{"formula": "NiNa5O2S", "sg": "P4/mmm", "xc": "DFT-r2SCAN", "magnetization M [Bohr magnetons per atom]": 0.0}
{"formula": "wurtz-kesterite SnZnLi2Se4", "xc": "r²SCAN+rVV10", "magnetization M [Bohr magnetons per atom]": 0.0}
{"formula": "Cs2Au2SnS4", "sg": "Fddd", "xc": "DFT-r2SCAN", "magnetization M [Bohr magnetons per atom]": 0.0}
{"formula": "Fe3GeAs2", "sg": "P-62m", "xc": "DFT-r2SCAN", "magnetization M [Bohr magnetons per atom]": 0.4}
{"formula": "Nb2CBi MAX phase", "xc": "DFT-r2SCAN", "magnetization M [Bohr magnetons per atom]": 0.0}
{"formula": "MnMoAs2", "sg": "P6_3/mmc", "xc": "DFT-r2SCAN", "magnetization M [Bohr magnetons per atom]": 0.0}
{"formula": "Ba3Lu2O6", "sg": "I4/mmm", "xc": "DFT-r2SCAN", "magnetization M [Bohr magnetons per atom]": 0.0}
{"formula": "fluorite-type EuCl2", "xc": "r²SCAN+rVV10", "magnetization M [Bohr magnetons per atom]": 2.3}